Computed values

DFT (LDA) predicts that La8Ge5Sb (space group I-4) has a density of states within about 0.4 eV of the Fermi level of 0.685 states/eV per atom.